Simulation summary

S4SeTeZn6 (Cm, #8), neutral vacancy on the sulfur sublattice (site 2 of 4), 36-atom cell, chemical potentials of the pure elements by HSE06 hybrid DFT (remark: doubtful: it includes the strain energy of another functional's geometry) => E_form 4.04 eV
Co3Ni (Pm-3m, #221) by DFT-LDA => calculated Eg 0.00 eV
MgCd3Te4 (Amm2), Bi substituting for Cd (site 1 of 2), 8.33% Bi by DFT (PBEsol) (remark: doubtful) => total spin moment per cell 0.111 Bohr magnetons, maximum atom-resolved spin moment 0.035 Bohr magnetons
CeCoSb2 (P4/nmm, #129) by DFT (PBEsol) => ΔEf -0.64 eV atom⁻¹
CuPdSn4 (Fmmm, #69), silver-for-copper substitution, on 1 of 4 sublattice sites by optPBE-vdW (remark: doubtful: it includes the strain energy of another functional's geometry) => substitutional energy -0.17 eV
CaAg2Zn2 (I4/mmm), neutral Ca vacancy, 25-atom cell by optB86b-vdW => electronic DOS in a window of about ±0.4 eV centered on the Fermi energy 0.432 states/eV per atom
Y2FePt3Si4 (C222), Lu substituting for Y, 1 in 6 by r2SCAN meta-GGA => a 5.731 Å, lattice parameter b 5.736 Å, lattice constant c 10.01 Å, mean distance between the dopant and its 16 nearest neighbours 3.158 Å, relative change in volume per atom -0.415 %
Cs2HfCl4Br2 (C2/m) by PET-MAD-S 1.6 (machine-learned potential) => volume per atom 32.6 Å3/atom
Pt2Ru5 (Immm, #71) by vdW-DF3-opt2 => calculated Eg 0.00 eV
ordered ZnCl1.5Br0.5 (Pmm2, #25), selenium-for-chlorine substitution (site 3 of 3), on 1 of 12 sublattice sites by r2SCAN+D3(BJ) => calculated energy gap between occupied and unoccupied states 1.309 eV
PtSrZn (P4/nmm, #129), (100)-oriented surface, 4.3 Å thick film by r2SCAN+SOC => workfunction 2.62 eV
La2IrAg (R-3m), (10-10) surface, 12.1 Å film by DFT (PBEsol) => calculated Eg 0.00 eV
Ni3PdSe6 (R3, #146) by HSE12s => electronic DOS in a window of about ±0.4 eV centered on the Fermi energy 0.434 states/eV per atom
Ge2Nb5Sn (Fmmm, #69) by BEEF-vdW => electronic DOS in a window of about ±0.4 eV centered on the Fermi energy 0.472 states/eV per atom
Nb4O5 (P42/nmc, #137) by r2SCAN+rVV10 (remark: doubtful: a missing or small moment may come from starting with too little spin, or none) => electronic DOS in a window of about ±0.4 eV centered on the Fermi energy 0.289 states/eV per atom
ZrCoGa2 (Cmcm), (010) surface, 9.4 Å film by DFT (PBEsol) => workfunction 3.72 eV